Calculations on the (11-20) surface of TiSiC2 (P3m1) (4.9 Å film) with GGA-PBEsol yield a mean distance to the closest neighbouring atom of 1.867 Å, a film thickness measured between the outermost atomic centers of 3.475 Å and a shortest nearest-neighbor distance of 1.795 Å.
With GGA-PBE, we obtain for GeAlAsSe(110) surface (P4/mmm) (8.2-Å-thick slab) a mean distance to the closest neighbouring atom of 2.644 Å, a film thickness measured between the outermost atomic centers of 5.633 Å and a shortest nearest-neighbor distance of 2.529 Å.
With GGA-PBEsol, we obtain for CaMgSi(001) surface (Pnma) (16.5-Å-thick slab) a mean distance to the closest neighbouring atom of 2.787 Å, a film thickness measured between the outermost atomic centers of 15.22 Å and a shortest nearest-neighbor distance of 2.651 Å.
With GGA-PBE, we obtain for ZrNiSi2(100) surface (Pmn21) (3.9-Å-thick slab) a mean distance to the closest neighbouring atom of 2.428 Å, a film thickness measured between the outermost atomic centers of 2.317 Å and a shortest nearest-neighbor distance of 2.306 Å.
With GGA-PBEsol, we obtain for SrZrO3(100) surface (Pnma) (8.7-Å-thick slab) a mean distance to the closest neighbouring atom of 2.112 Å, a film thickness measured between the outermost atomic centers of 7.618 Å and a shortest nearest-neighbor distance of 1.924 Å.
Calculations on Al2Cd(100) surface (I4/mmm) (10.6-Å-thick slab) with GGA-PBE yield a mean distance to the closest neighbouring atom of 2.840 Å, a film thickness measured between the outermost atomic centers of 9.231 Å and a shortest nearest-neighbor distance of 2.746 Å.
Calculations on a thin film exposing the (100) face of YMnAl (thickness: approx. 10 Å, indexing: ordered cell, substitution: Ga for outermost Al) with GGA-PBEsol yield a mean distance to the closest neighbouring atom of 2.587 Å, an out-of-plane distance between the outermost atoms of 8.367 Å and a nearest-neighbour separation between a substitutional atom and the host film of 2.472 Å.
With GGA-PBEsol, we obtain for Zr2TiN3(10-10) surface (P-3m1) (5.5-Å-thick slab) a mean distance to the closest neighbouring atom of 2.029 Å, a film thickness measured between the outermost atomic centers of 4.194 Å and a shortest nearest-neighbor distance of 1.915 Å.